Within vdW-DF-cx, a 2D sheet of Ba2SnGeS4 is found to have an electron effective mass m* of 0.28 m0.